magnesium iridium fluoride (MgIrF6) [No. 148] by r²SCAN => one-dimensional rms displacement of Mg atoms at 0 K 0.052 Å, one-dimensional rms displacement of Ir atoms at 0 K 0.029 Å, one-dimensional rms displacement of F atoms at 0 K 0.063 Å